Simulation summary

When a Ti substitutional on Na (TiNa) in hexagonal NaCuAs (P6_3/mmc) (1/8 substitution) is calculated with DFT-PBE (remark: doubtful), the density of states within about 0.4 eV of the Fermi energy is 0.467 states/eV per atom.
We ran DFT-PBE on a Mo substitutional on Ti (MoTi) in rhombohedral SiTiN2 (R-3m) (1/7 substitution) and found that its density of states within about 0.4 eV of the Fermi energy is 0.256 states/eV per atom.
When Ag6InSn (P4/mmm) is calculated with WC, the density of states within about 0.4 eV of the Fermi energy is 0.308 states/eV per atom.
We ran DFT (LDA) on a Ga substitutional on Ge (GaGe) in orthorhombic Ta2W3Ge2Si8 (Fmm2) (25% Ga substitution) and found that its density of states within about 0.4 eV of the Fermi energy is 0.265 states/eV per atom.
We ran PW91 on neutral antisite Zr on the Hf sublattice (ZrHf) in cubic ordered Hf0.25Zr0.75C (Pm-3m) (simulation box of 32 atoms) and found that its density of states within about 0.4 eV of the Fermi energy is 0.154 states/eV per atom.
We ran DFT (LDA) on Ti3Ta3Al2C4 (P3m1) and found that its density of states within about 0.4 eV of the Fermi energy is 0.353 states/eV per atom.
We ran r2SCAN+rVV10 on a substitutional Co atom (CoAu) in fcc gold (1/27 substitution) and found that its density of states within about 0.4 eV of the Fermi energy is 0.474 states/eV per atom, its spin polarisation in the vicinity of the Fermi level is -33.60 %, its total magnetization of the cell is 2.321 μ_B and its largest local magnetic moment (spin contribution) is 2.137 μ_B.
We ran DFT-PBEsol on hexagonal antiperovskite LiBa3N and found that its density of states within about 0.4 eV of the Fermi energy is 0.831 states/eV per atom.
When a neutral vacancy on the Hf sublattice (VHf) in hexagonal ordered Hf0.5Zr0.5N (P-6m2) (simulation box of 36 atoms) is calculated with DFT (LDA), the density of states within about 0.4 eV of the Fermi energy is 0.262 states/eV per atom.
We ran DFT-r2SCAN on a neutral vacancy on the Ge sublattice (VGe) (site 3 of 11) in trigonal PbGe11 (P3m1) (simulation box of 48 atoms) (remark: doubtful) and found that its density of states within about 0.4 eV of the Fermi energy is 0.188 states/eV per atom.
We ran LAK on a neutral Ti vacancy in Hf2TiN3 (P-3m1) (48-atom cell) and found that its density of states within about 0.4 eV of the Fermi energy is 0.312 states/eV per atom.
When a Ge substitutional on Al (GeAl) (next to 4 Cu and 4 Ir) in tetragonal IrCoCu2Al4 (P4mm) (25% Ge substitution) is calculated with DFT-PBE, the density of states within about 0.4 eV of the Fermi energy is 0.382 states/eV per atom, the spin polarisation in the vicinity of the Fermi level is 0.42 %, the total magnetization of the cell is 0.325 μ_B and the largest local magnetic moment (spin contribution) is 0.468 μ_B.
When neutral antisite Ru on the Sb sublattice (RuSb) in cubic Ru3Sb (Pm-3m) (simulation box of 32 atoms) is calculated with r2SCAN+rVV10, the density of states within about 0.4 eV of the Fermi energy is 1.320 states/eV per atom.
When alpha-diniobium carbide (Pnma) is calculated with DFT-PBEsol, the density of states within about 0.4 eV of the Fermi energy is 0.446 states/eV per atom.
We ran DFT-r2SCAN on a N substitutional on C (N_C) (next to 4 Hf and 2 V) in orthorhombic VHf2NbC4 (Pmmm) (6.25% N substitution) and found that its density of states within about 0.4 eV of the Fermi energy is 0.326 states/eV per atom.
When Zr substituting for Nb (site 1 of 2) in HfNbAlC (P-6m2) (25% Zr) is calculated with DFT-r2SCAN, the density of states within about 0.4 eV of the Fermi energy is 0.314 states/eV per atom.
When a Sb substitutional on Ru (SbRu) in tetragonal ruthenium dioxide (RuO2) (I4_1/amd) (10% Sb substitution) is calculated with DFT (LDA), the density of states within about 0.4 eV of the Fermi energy is 0.619 states/eV per atom.
We ran PBE+D4 on Sr (Im-3m) and found that its density of states within about 0.4 eV of the Fermi energy is 1.289 states/eV per atom, its stiffness matrix element C11 is 11.98 GPa, its stiffness matrix element C12 is 11.95 GPa and its stiffness matrix element C44 is 10.28 GPa.
When neutral antisite Pd on the Si sublattice (PdSi) (next to 3 Ni and 6 Pd) in trigonal PdNiSi (P31m) (simulation box of 27 atoms) is calculated with DFT-PBE, the density of states within about 0.4 eV of the Fermi energy is 0.440 states/eV per atom.
When the neutral Li self-interstitial (Li_i) in hcp lithium (P6_3/mmc) (simulation box of 48 atoms) is calculated with DFT-PBE, the density of states within about 0.4 eV of the Fermi energy is 0.443 states/eV per atom.
When tetragonal TiNbC2 (P4/mmm) is calculated with DFT-PBEsol, the density of states within about 0.4 eV of the Fermi energy is 0.314 states/eV per atom.
When rock-salt titanium carbide (Fm-3m) is calculated with PW91, the density of states within about 0.4 eV of the Fermi energy is 0.157 states/eV per atom.
When a Zn substitutional on Tl (ZnTl) in rhombohedral TlIn (R-3m) (1/16 substitution) is calculated with LAK (remark: doubtful), the density of states within about 0.4 eV of the Fermi energy is 0.642 states/eV per atom.
We ran DFT-r2SCAN on neutral antisite Zr on the Cu sublattice (ZrCu) in tetragonal TaZrCu (I4mm) (simulation box of 27 atoms) and found that its density of states within about 0.4 eV of the Fermi energy is 0.865 states/eV per atom.
When a Ni substitutional on Fe (NiFe) in B2 FeCo (1/16 substitution) is calculated with DFT-PBEsol, the density of states within about 0.4 eV of the Fermi energy is 0.761 states/eV per atom, the spin polarisation in the vicinity of the Fermi level is -54.77 %, the total magnetization of the cell is 68.48 μ_B and the largest local magnetic moment (spin contribution) is 2.720 μ_B.
When the neutral Se self-interstitial (Se_i) in 1T-titanium diselenide (simulation box of 27 atoms) is calculated with DFT (LDA), the density of states within about 0.4 eV of the Fermi energy is 0.426 states/eV per atom.
When triclinic HfNbTi2O8 (P1) is calculated with DFT-r2SCAN (remark: doubtful), the density of states within about 0.4 eV of the Fermi energy is 0.284 states/eV per atom.
When rhombohedral Mn3NiTi2O8 (R-3m) is calculated with DFT-PBEsol (remark: not the ground state), the density of states within about 0.4 eV of the Fermi energy is 0.403 states/eV per atom, the spin polarisation in the vicinity of the Fermi level is 14.26 %, the largest local magnetic moment (spin contribution) is 4.263 μ_B and the E_mix (ref. Ni2TiO4 and Mn2TiO4, both Fd-3m) is -2 meV/atom.
When an Au substitutional on Mg (AuMg) (site 1 of 2) in orthorhombic Li3Mg3Ag2 (Amm2) (8.33% Au substitution) is calculated with DFT-PBEsol, the density of states within about 0.4 eV of the Fermi energy is 0.351 states/eV per atom.
When Ru2Pt5Ge2Si2 (P3m1) is calculated with optB86b-vdW, the density of states within about 0.4 eV of the Fermi energy is 0.491 states/eV per atom.
We ran DFT-r2SCAN on neutral Cu at an interstitial site (Cu_i) in trigonal NbSSe (P3m1) (simulation box of 36 atoms) (remark: doubtful) and found that its density of states within about 0.4 eV of the Fermi energy is 0.643 states/eV per atom.
We ran DFT (LDA) on a Bi substitutional on Ge (BiGe) (next to 2 C) in orthorhombic Ge3Si2C (Imm2) (6.67% Bi substitution) and found that its density of states within about 0.4 eV of the Fermi energy is 0.119 states/eV per atom.